Calculated properties

SrZnO (Cmcm) was studied in r2SCAN, where its volume equals 16.4 Å³/atom.

Within r2SCAN, YSc2Be3Al3Si3C9 (P63) is found to have a volume of 10.7 Å³/atom.

MgPtSn2 (P3m1) was studied in r2SCAN, where its energy of formation equals -0.49 eV/atom.

Within PBEsol+DMFT at 600 K with a fixed double counting, ScMo3Mn2Ru6Ga4 (R-3m) (double counting: fixed, bands: pbesol, kelvin: 600) is found to have a magnetic ions' share of the states at the poorer edge of the gap by DMFT, taken as 0 if there is no gap or a wide band sets it of 0.00 %.

ZnZrN (Pbcm) was studied in r2SCAN, where its density equals 7.38 g/cm³, its energy above competing phases equals 48 meV/atom, its cohesive energy equals 5.24 eV/atom and its states at Fermi level equals 0.27 per eV per atom.

Within r2SCAN+rVV10, MoP (P-6m2) is found to have an energy of formation of -0.73 eV/atom.

Within r2SCAN+rVV10, CaBi2SiO6 (P21/c) is found to have a density of 6.81 g/cm³, an energy above competing phases of 9 meV/atom and a cohesive energy of 5.26 eV/atom.

Within r2SCAN, Cr3CP (Cmcm) is found to have a shear modulus of 111 GPa and a Young's modulus of 262 GPa.

Within r2SCAN, BaSrYTaO6 (Pc) is found to have an energy of formation of -3.46 eV/atom.

the Y2NiAs2(11-28) surface (P63/mmc) (non-spin-polarized) was studied in r2SCAN, where its surface energy equals 1.21 J/m2.

CoNiPd2 (I4/mmm) was studied in r2SCAN, where its volume equals 13.0 Å³/atom.

Mn5Al2Si3 (P4/nmm) was studied in r2SCAN, where its net moment equals 0.00 μB/atom.